DFT results

clean (110) facet of W, reaction Ru(EtCp)2 → C14H17Ru* + H* (by C-H scission; Ru(EtCp)2 = bis(ethylcyclopentadienyl)ruthenium) at a full inhibitor layer of bis(dimethylamino)dimethylsilane (bound by SiMe2(NMe2)2 → SiC4H12N* + C2H6N*; 1.3 per nm²), less one molecule per cell,, 1.48 nm² surface unit cell, gas-phase pressure of 10 Pa by transition-state theory on r2SCAN+rVV10 (remark: not checked against measurements; with estimated vibrations) -> Arrhenius activation energy Ea with the adsorbed state as initial state, T = 250 °C 0.55 eV, base-10 logarithm of the Arrhenius A factor for reaction from the adsorbed precursor state in s⁻¹ at 250 °C 13.1, log10 k_fwd (k_fwd in s⁻¹, adsorbed reactant) at 250 °C 7.8, common logarithm of the rate coefficient for the reverse process (per second) at 250 °C 3.7, log10 of the reaction probability per impingement at T = 250 °C 0.0
methyl-functionalized amorphous SiO2 (model of SiOCH) with 2.8 Si-CH3/nm² and 1.4 OH/nm², reaction O-H* + Ru(PhEt)(Et-chd) → O-Ru(PhEt)(Et-chd·H)* (Ru(PhEt)(Et-chd) = (1-ethyl-1,4-cyclohexadiene)(ethylbenzene)ruthenium) at a full inhibitor layer of acetic acid (bound by AcOH + OH* → C2H3O2* + H2O; 0.7 per nm²), 1.45 nm² surface unit cell, gas-phase pressure of 10 Pa by transition-state theory on HSE06-D3(BJ)//r2SCAN+rVV10 (remark: not checked against measurements; crowded by its periodic images; one patch of a glass that a learned potential made; the slab may have a lower form; with estimated vibrations) -> Arrhenius activation energy Ea with the adsorbed state as initial state, T = 250 °C 2.04 eV, log10 k_fwd (k_fwd in s⁻¹, adsorbed reactant) at 250 °C -7.0, log10 of the forward rate per site in s⁻¹ at 250 °C, ignoring the reverse reaction -14.3